Computed values

HSE06 run on Ga4Al4NP7 in P1, Cd substituting for Ga (site 1 of 4), 1 in 8 (remark: doubtful) finished: total magnetic moment per cell = 0.000 Bohr magnetons, maximum site-projected spin moment = 0.000 Bohr magnetons